Calculated properties

zinc telluride (ZnTe) by SevenNet-0 (machine-learned potential) → shear modulus (Hill average) 15.70 GPa, Young's modulus (Hill average) 41.96 GPa, elastic constant C11 55.94 GPa, elastic constant C12 36.15 GPa, elastic constant C44 21.40 GPa, Poisson's ratio (Hill average) 0.336 [measured: shear modulus = 23.5 GPa, Young's modulus = 60 GPa (polycrystal, 298 K), C11 = 71.34 GPa (cubic, single crystal, 298 K, constant E), C12 = 41 GPa (sphalerite, single crystal), C44 = 31.3 GPa (298 K), Poisson's ratio = 0.3]
TiSn3S5Se3 (#156), -2.4% uniaxial strain along [1-100] by PBE+D3(BJ) → volume 22 Å³ per atom
PbCdSnH2 (#156) by DFT-r2SCAN → mean electron mass 0.80 electron masses
ordered InP0.625As0.375 (#6), +0.8% uniaxial strain along [100] by DFT-PBE → energy relative to the unstrained cell 0.483 meV/atom, uniaxial stress, positive in tension 0.754 GPa